| formula | space group | case | functional | remark | result |
|---|---|---|---|---|---|
| Lu(OH)₂Cl | P2₁/m | electrons as charge carriers | r2SCAN + spin-orbit coupling | - | thermoelectric power (TEP) at 900 K with doping of 1e+18 per cubic centimetre -656 uV/K; thermoelectric power (TEP) at 900 K with doping of 1e+19 per cubic centimetre -458 uV/K; thermoelectric power (TEP) at 900 K with doping of 1e+20 per cubic centimetre -265 uV/K; thermoelectric power (TEP) at 900 K with doping of 1e+21 per cubic centimetre -105 uV/K |
| half-Heusler LiGaSi | - | hole-type charge carriers | HSE06 + spin-orbit coupling | - | thermoelectric power (TEP) at 900 K with doping of 1e+18 per cubic centimetre 164 uV/K; thermoelectric power (TEP) at 900 K with doping of 1e+19 per cubic centimetre 353 uV/K; thermoelectric power (TEP) at 900 K with doping of 1e+20 per cubic centimetre 224 uV/K; thermoelectric power (TEP) at 900 K with doping of 1e+21 per cubic centimetre 72 uV/K |
| SrCd₂Sb₂ | P-3m1 | electrons as charge carriers | r2SCAN + spin-orbit coupling | The undoped crystal's own electrons and holes change the coefficient by 10 μV/K or more up to 10¹⁹ per cm³ at 600 K and up to 10¹⁹ at 900 K, and the second set's often at heavier doping and lower temperature too. Those values hang on the gap, and on giving electrons and holes the same relaxation time. r2SCAN usually makes a gap too narrow. HSE06 gives these bands a gap of 0.40 eV | thermoelectric power (TEP) at 900 K with doping of 1e+18 per cubic centimetre -106 uV/K; thermoelectric power (TEP) at 900 K with doping of 1e+19 per cubic centimetre -171 uV/K; thermoelectric power (TEP) at 900 K with doping of 1e+20 per cubic centimetre -125 uV/K |
| BeSnP2 | I-42d | electrons | HSE06 + spin-orbit coupling | - | thermoelectric power (TEP) at 900 K with doping of 1e+18 per cubic centimetre -633 uV/K; thermoelectric power (TEP) at 900 K with doping of 1e+19 per cubic centimetre -436 uV/K; thermoelectric power (TEP) at 900 K with doping of 1e+20 per cubic centimetre -249 uV/K; thermoelectric power (TEP) at 900 K with doping of 1e+21 per cubic centimetre -120 uV/K |
| Cu2AlBS4 | I-4 | electrons | r2SCAN + spin-orbit coupling | - | thermoelectric power (TEP) at 900 K with doping of 1e+18 per cubic centimetre -596 uV/K; thermoelectric power (TEP) at 900 K with doping of 1e+19 per cubic centimetre -400 uV/K; thermoelectric power (TEP) at 900 K with doping of 1e+20 per cubic centimetre -228 uV/K; thermoelectric power (TEP) at 900 K with doping of 1e+21 per cubic centimetre -120 uV/K |
| Li₂Nb₄O₁₁ | C2/m | hole-type charge carriers | HSE06 + spin-orbit coupling | The holes are so heavy that they may hop rather than move in bands, which the calculation assumes | thermoelectric power (TEP) at 900 K with doping of 1e+18 per cubic centimetre 830 uV/K; thermoelectric power (TEP) at 900 K with doping of 1e+19 per cubic centimetre 632 uV/K; thermoelectric power (TEP) at 900 K with doping of 1e+20 per cubic centimetre 434 uV/K; thermoelectric power (TEP) at 900 K with doping of 1e+21 per cubic centimetre 234 uV/K |
| GaAlSb2 | I-42d | holes | r2SCAN + spin-orbit coupling | The undoped crystal's own electrons and holes change the coefficient by 10 μV/K or more up to 10¹⁸ per cm³ at 900 K, and the second set's often at heavier doping and lower temperature too. Those values hang on the gap, and on giving electrons and holes the same relaxation time. r2SCAN usually makes a gap too narrow. HSE06 gives these bands a gap of 1.23 eV | thermoelectric power (TEP) at 900 K with doping of 1e+18 per cubic centimetre 474 uV/K; thermoelectric power (TEP) at 900 K with doping of 1e+19 per cubic centimetre 375 uV/K; thermoelectric power (TEP) at 900 K with doping of 1e+20 per cubic centimetre 196 uV/K; thermoelectric power (TEP) at 900 K with doping of 1e+21 per cubic centimetre 80 uV/K |
| Ba₄SbPO | I4mm | electrons as charge carriers | HSE06 + spin-orbit coupling | - | thermoelectric power (TEP) at 900 K with doping of 1e+18 per cubic centimetre -502 uV/K; thermoelectric power (TEP) at 900 K with doping of 1e+19 per cubic centimetre -309 uV/K; thermoelectric power (TEP) at 900 K with doping of 1e+20 per cubic centimetre -136 uV/K |
| BaSb₂Xe₅F₂₂ | Fmmm | electrons as charge carriers | HSE06 + spin-orbit coupling | - | thermoelectric power (TEP) at 900 K with doping of 1e+18 per cubic centimetre -662 uV/K; thermoelectric power (TEP) at 900 K with doping of 1e+19 per cubic centimetre -464 uV/K; thermoelectric power (TEP) at 900 K with doping of 1e+20 per cubic centimetre -267 uV/K; thermoelectric power (TEP) at 900 K with doping of 1e+21 per cubic centimetre -79 uV/K |
| strontium zirconium trioxide | Cmcm | hole-type charge carriers | r2SCAN + spin-orbit coupling | - | thermoelectric power (TEP) at 900 K with doping of 1e+18 per cubic centimetre 871 uV/K; thermoelectric power (TEP) at 900 K with doping of 1e+19 per cubic centimetre 672 uV/K; thermoelectric power (TEP) at 900 K with doping of 1e+20 per cubic centimetre 474 uV/K; thermoelectric power (TEP) at 900 K with doping of 1e+21 per cubic centimetre 281 uV/K |
| post-aragonite strontium carbonate | - | hole-type charge carriers | HSE06 + spin-orbit coupling | - | thermoelectric power (TEP) at 900 K with doping of 1e+18 per cubic centimetre 775 uV/K; thermoelectric power (TEP) at 900 K with doping of 1e+19 per cubic centimetre 576 uV/K; thermoelectric power (TEP) at 900 K with doping of 1e+20 per cubic centimetre 379 uV/K; thermoelectric power (TEP) at 900 K with doping of 1e+21 per cubic centimetre 191 uV/K |
| CaCu₂P₂ | I4/mmm | hole-type charge carriers | r2SCAN + spin-orbit coupling | The undoped crystal's own electrons and holes change the coefficient by 10 μV/K or more up to 10²¹ per cm³ at 300 K, up to 10²¹ at 600 K and up to 10²¹ at 900 K, and the second set's often at heavier doping and lower temperature too. Those values, of which some even have their sign reversed, hang on the overlap, and on giving electrons and holes the same relaxation time. r2SCAN can close a real gap | thermoelectric power (TEP) at 900 K with doping of 1e+18 per cubic centimetre -25 uV/K; thermoelectric power (TEP) at 900 K with doping of 1e+19 per cubic centimetre -25 uV/K; thermoelectric power (TEP) at 900 K with doping of 1e+20 per cubic centimetre -23 uV/K; thermoelectric power (TEP) at 900 K with doping of 1e+21 per cubic centimetre -7 uV/K |